Simulation summary

DFT-HSE06 gives neutral Te on the Sn site (6-fold site) in SrSn2Te3 (Pmc2_1) (24 atoms per supercell, pure elements as reference) (remark: doubtful: it includes the strain energy of another functional's geometry) a formation energy of 1.6 eV.